Calculated properties

Calculations on an Ag-for-Ga substitution in CuAu-I ordered InGaAs₂ (spin magnetic moments of 1 and 0 μB in charge states -1 and -2, respectively) with HISS (remark: from an extrapolated curve; such barriers missed their lab check, and real ones can be far lower) yield a height of the crossing point above the initial-state minimum in the configuration coordinate diagram, hole capture at q = -2 of 0.56 eV.
With r2SCAN, we obtain for an O vacancy with added H near the interface of amorphous HfO2 on amorphous SiO2 (model 2) (1.0 Å into the amorphous HfO2 from interface 1) (remark: one site in one model; a metastable level in HSE06; the passivant doesn't stay bonded at the defect; its depth differs with its charge; the same calculation in HSE06 missed its lab check) an ε(+2/+1) − E_VBM, a-HfO₂ of 0.85 eV.